AsBr2Pb2Rb (11-20) (P-6m2) (8.6 Å thick film) was studied in r2SCAN+rVV10, where its surface energy σ equals 0.36 J/m^2.
Be3CdO4 (Amm2) was studied in MACE-MPA-0+D3(BJ) (machine-learned potential), where its volume per atom equals 9.6 Å³/atom.